DFT results

## MgZn2Se3 (010) surface (Imm2, orthorhombic)
the study of adsorption in HSE06+D4 (starting from r²SCAN+rVV10's structures) results
oxygen adsorption energy E_ads at the HSE06-D4 level: 1.96 eV
sulfur adsorption energy E_ads at the HSE06-D4 level: 0.72 eV
E_ads(O) − E_ads(S) (HSE06+D4): 1.239 eV

## Cu2TiSe3 (20-1) surface (C2/m, monoclinic)
the study of adsorption in HSE06+D4 (starting from r²SCAN+rVV10's structures) results
oxygen adsorption energy E_ads at the HSE06-D4 level: 1.03 eV
sulfur adsorption energy E_ads at the HSE06-D4 level: 0.71 eV
E_ads(O) − E_ads(S) (HSE06+D4): 0.317 eV

## MgCdGe2P4 (100) surface (I-4, tetragonal)
the study of adsorption in HSE06+D4 (starting from r²SCAN's structures) results
oxygen adsorption energy E_ads at the HSE06-D4 level: -0.29 eV
sulfur adsorption energy E_ads at the HSE06-D4 level: -1.39 eV
E_ads(O) − E_ads(S) (HSE06+D4): 1.10 eV

## CdSiP2 chalcopyrite (110) surface
the study of adsorption in HSE06+D4 (starting from r²SCAN+rVV10's structures) results
oxygen adsorption energy E_ads at the HSE06-D4 level: 0.26 eV
sulfur adsorption energy E_ads at the HSE06-D4 level: -0.34 eV
E_ads(O) − E_ads(S) (HSE06+D4): 0.597 eV

## Ag2HgSiTe3Se (010) surface (Cm, monoclinic)
the study of adsorption in HSE06+D4 (starting from r²SCAN+rVV10's structures) results
oxygen adsorption energy E_ads at the HSE06-D4 level: 0.48 eV
sulfur adsorption energy E_ads at the HSE06-D4 level: 0.19 eV
E_ads(O) − E_ads(S) (HSE06+D4): 0.29 eV

## SrPd6Ga4 (P-6m2), (0001) surface, slab: large
the study of adsorption in HSE06+D4 (starting from r²SCAN+rVV10's structures) results
oxygen adsorption energy E_ads at the HSE06-D4 level: -0.63 eV
HSE06-D4 adsorption energy of CO: -1.44 eV
difference in adsorption energies (O minus CO) at the HSE06-D4 level: 0.804 eV

## Cd2ZnTe3 (Cc), (010) surface
the study of adsorption in HSE06+D4 (starting from r²SCAN+rVV10's structures) results
oxygen adsorption energy E_ads at the HSE06-D4 level: 2.04 eV
sulfur adsorption energy E_ads at the HSE06-D4 level: 0.54 eV
E_ads(O) − E_ads(S) (HSE06+D4): 1.497 eV

## TiNbGa (P63/mmc), (11-20) surface
the study of adsorption in HSE06+D4 (starting from r²SCAN's structures) results
oxygen adsorption energy E_ads at the HSE06-D4 level: -3.08 eV

## AgAuSe (20-1) surface (C2/m, monoclinic)
the study of adsorption in HSE06+D4 (starting from r²SCAN's structures) results
oxygen adsorption energy E_ads at the HSE06-D4 level: 2.59 eV
sulfur adsorption energy E_ads at the HSE06-D4 level: 0.81 eV
E_ads(O) − E_ads(S) (HSE06+D4): 1.78 eV

## ZrNb2C3 (01-12) surface (P-3m1, trigonal)
the study of adsorption in HSE06+D4 (starting from r²SCAN's structures) results
oxygen adsorption energy E_ads at the HSE06-D4 level: -0.017 eV

## Cu2BeSiTe4 (102) surface (I-42m, tetragonal)
the study of adsorption in HSE06+D4 (starting from r²SCAN+rVV10's structures) results
remark: at this coverage
oxygen adsorption energy E_ads at the HSE06-D4 level: 0.42 eV

## CaPd2Au4 (112) surface (I4/mmm, tetragonal)
the study of adsorption in HSE06+D4 (starting from r²SCAN's structures) results
oxygen adsorption energy E_ads at the HSE06-D4 level: 1.53 eV

## Nb5Ga2Sb (001) surface (I4/mcm, tetragonal)
the study of adsorption in HSE06+D4 (starting from r²SCAN's structures) results
oxygen adsorption energy E_ads at the HSE06-D4 level: -3.502 eV

## Cu3Ag4 (0001) surface (R-3m, rhombohedral)
the study of adsorption in HSE06+D4 (starting from r²SCAN's structures) results
oxygen adsorption energy E_ads at the HSE06-D4 level: 2.60 eV
HSE06-D4 adsorption energy of OH: 0.72 eV
difference in adsorption energies (O minus OH) at the HSE06-D4 level: 1.88 eV

## In4AsP3 (102) surface (I-42m, tetragonal)
the study of adsorption in HSE06+D4 (starting from r²SCAN+rVV10's structures) results
oxygen adsorption energy E_ads at the HSE06-D4 level: 1.00 eV
sulfur adsorption energy E_ads at the HSE06-D4 level: 0.13 eV
E_ads(O) − E_ads(S) (HSE06+D4): 0.875 eV

## SmNbSi (001) surface (P4/nmm, tetragonal), slab: large
the study of adsorption in HSE06+D4 (starting from r²SCAN's structures) results
oxygen adsorption energy E_ads at the HSE06-D4 level: -1.589 eV

## Ta2Ge (112) surface (I4/mcm, tetragonal)
the study of adsorption in HSE06+D4 (starting from r²SCAN's structures) results
oxygen adsorption energy E_ads at the HSE06-D4 level: -2.71 eV

## Cd2GeP4 (001) surface (Pnma, orthorhombic)
the study of adsorption in HSE06+D4 (starting from r²SCAN's structures) results
oxygen adsorption energy E_ads at the HSE06-D4 level: -0.02 eV

## Y3CuGe3 (C2/m), (20-1) surface
the study of adsorption in HSE06+D4 (starting from r²SCAN's structures) results
oxygen adsorption energy E_ads at the HSE06-D4 level: -1.82 eV

## HfCuGe (Pnma), (210) surface
the study of adsorption in HSE06+D4 (starting from r²SCAN's structures) results
oxygen adsorption energy E_ads at the HSE06-D4 level: -1.146 eV

## Al5Sb3Te3 (110) surface (Pmm2, orthorhombic)
the study of adsorption in HSE06+D4 (starting from r²SCAN+rVV10's structures) results
oxygen adsorption energy E_ads at the HSE06-D4 level: -2.43 eV
sulfur adsorption energy E_ads at the HSE06-D4 level: -2.39 eV
E_ads(O) − E_ads(S) (HSE06+D4): -0.038 eV

## SrZn2P2 (P-3m1), (11-20) surface
the study of adsorption in HSE06+D4 (starting from r²SCAN's structures) results
oxygen adsorption energy E_ads at the HSE06-D4 level: 0.16 eV
sulfur adsorption energy E_ads at the HSE06-D4 level: -0.99 eV
E_ads(O) − E_ads(S) (HSE06+D4): 1.153 eV

## CuPt-ordered Ga2AsP (11-20) surface
the study of adsorption in HSE06+D4 (starting from r²SCAN+rVV10's structures) results
oxygen adsorption energy E_ads at the HSE06-D4 level: 0.76 eV
sulfur adsorption energy E_ads at the HSE06-D4 level: -0.27 eV
E_ads(O) − E_ads(S) (HSE06+D4): 1.03 eV

## rock salt ZrN (100) surface, slab: large
the study of adsorption in HSE06+D4 (starting from r²SCAN's structures) results
oxygen adsorption energy E_ads at the HSE06-D4 level: -0.927 eV